Computed values

HSE06 predicts that N at the O position (NO) in barium zirconate (space group R$\bar{3}$c) (remark: further charges may be stable) has a (3+/2+) level relative to the valence band maximum of 1.20 eV, a (3+/2+) level's depth below the conduction band minimum of 3.51 eV, a (2+/0) level relative to the valence band maximum of 1.58 eV, a (2+/0) level's depth below the conduction band minimum of 3.12 eV, a (0/−) level relative to the valence band maximum of 1.90 eV and a (0/−) level's depth below the conduction band minimum of 2.80 eV.
r2SCAN+rVV10 with HSE06 band edges predicts that F at the O position (FO) in anti-K2NiF4-type Ca$_4$Sb$_2$O has a (+/0) level relative to the valence band maximum of 1.53 eV and a (+/0) level's depth below the conduction band minimum of 0.01 eV.
r²SCAN gives N on O's site next to a vacancy of O in InGaZnO4 (space group P2/m) (an ordered alloy) (remark: the host may rearrange around N_O–v_O(+7); N_O–v_O(+7) may not be converged; N_O–v_O(+6) may not be converged) a (7+/6+) level relative to the valence band maximum of -0.75 eV.
r²SCAN predicts that a C–B defect pair ($\mathrm{C_{i}}$–$\mathrm{B_{C}}$) in diamond (carbon) has a (+/0) level relative to the valence band maximum of 0.71 eV, a (0/−) level relative to the valence band maximum of 1.84 eV and a (−/2−) level relative to the valence band maximum of 4.51 eV.
r2SCAN+rVV10 with HSE06 band edges predicts that P at the S position (PS) in strontium trisulfide (space group Aea2) (site 4a: 0 0 0.46) has a (+/0) level relative to the valence band maximum of 0.14 eV, a (+/0) level's depth below the conduction band minimum of 1.89 eV, a (0/−) level relative to the valence band maximum of 0.99 eV and a (0/−) level's depth below the conduction band minimum of 1.03 eV.
r²SCAN predicts that an Y–La defect pair (YHf–LaHf) in HZO (space group Pc) (long-range-ordered alloy) (remark: the host may rearrange around La_Hf–Y_Hf(+2); the host may rearrange around La_Hf–Y_Hf(+1)) has a (2+/+) level relative to the valence band maximum of -0.22 eV.
PBE0 predicts that a Si–Al defect pair (SiGe–AlGe) in alpha-quartz germanium dioxide (space group P3$_1$21) has a (+/0) level relative to the valence band maximum of 0.84 eV and a (0/−) level relative to the valence band maximum of 1.89 eV.
HSE06 gives La at the Ba position (LaBa) in BaAgAs (space group P6$_3$/mmc) a (+/0) level relative to the valence band maximum of 0.69 eV and a (+/0) level's depth below the conduction band minimum of 0.00 eV.
DD-RSH-CAM predicts that the O vacancy (VO) in W$_2$O$_3$(PO$_4$)$_2$ (space group Pnma) (direct coordinates 0.33 0.25 0.52, Wyckoff symbol 4c) (remark: further charges may be stable) has a (2+/+) level relative to the valence band maximum of 4.34 eV and a (2+/+) level's depth below the conduction band minimum of 1.39 eV.
HSE06 gives Sn vacancy in antifluorite Mg2Sn (space group Fm-3m) (remark: further charges may be stable) a (2+/+) level relative to the valence band maximum of 0.17 eV, a (2+/+) level's depth below the conduction band minimum of 0.03 eV, a (+/0) level relative to the valence band maximum of 0.20 eV and a (+/0) level's depth below the conduction band minimum of 0.00 eV.
DD-RSH-CAM gives F at the Se position (FSe) in InSe$_3$ (space group P1) (site 1a: 0.56 0.9 0.86) a (+/−) level relative to the valence band maximum of 0.79 eV and a (+/−) level's depth below the conduction band minimum of 0.79 eV.
HSE06 predicts that Cl on O's site in CaGe4O9 (space group C2) (site 4c at 0.22 0.67 0.4) has a (+/−) level relative to the valence band maximum of 4.04 eV and a (+/−) level's depth below the conduction band minimum of 1.13 eV.
r2SCAN+rVV10 with HSE06 band edges predicts that Pb at the Bi position (PbBi) in BiSb$_7$Te$_{12}$ (space group C2/m) has a (0/−) level relative to the valence band maximum of 0.00 eV and a (0/−) level's depth below the conduction band minimum of 0.48 eV.
PBE0 gives a N–B defect pair ($\mathrm{N_{i}}$–$\mathrm{B_{Al}}$) in 2H-aluminum nitride a (3+/2+) level relative to the valence band maximum of 0.75 eV, a (2+/+) level relative to the valence band maximum of 1.65 eV, a (+/0) level relative to the valence band maximum of 2.01 eV and a (0/−) level relative to the valence band maximum of 3.13 eV.
DD-RSH-CAM gives the As vacancy (VAs) in RuAsSe (space group P2$_1$) (site 2a: 0.35 0.63 0.38) a (0/−) level relative to the valence band maximum of 0.85 eV and a (0/−) level's depth below the conduction band minimum of 0.67 eV.
HSE06 predicts that N at the S position (NS) in LaPS$_4$ (space group I4$_1$/acd) (32g (0.07, 0.0, 0.84)) has a (+/0) level relative to the valence band maximum of 0.50 eV, a (+/0) level's depth below the conduction band minimum of 3.03 eV, a (0/−) level relative to the valence band maximum of 0.75 eV and a (0/−) level's depth below the conduction band minimum of 2.78 eV.